Simulation summary

[RPBE on r²SCAN geometries] fluorinated (-111) facet of m-HfO2 carrying 18.3 F per nm², one impact of a neutral 25 eV Xe atom, normal incidence, impact parameter 1.14 Å to F (1.0 Å above the top) and 1.30 Å to Hf (0.5 Å below the top), slab at 0 K, at the instant of peak force on the projectile (remark: not checked against measurements; one trajectory, not a mean): potential energy (relative to the slab at rest and the projectile far away) = 12.90 eV
[PBEsol on r²SCAN geometries] bare Si(100), with buckled dimers (p(2×2)), one impact of a neutral 50 eV Kr atom, incident along the normal, on a line that passes 1.79 Å from Si at the top and 0.84 Å from Si 1.4 Å below the top, slab at 0 K, at the moment of the greatest force on the projectile (remark: not checked against measurements; one trajectory, not a mean): potential energy (relative to the slab at rest and the projectile far away) = 11.69 eV